According to PET-MAD-S 1.6 (machine-learned potential), Zn2AuMg (I-4m2) has a formation energy per atom of -0.27 eV/atom.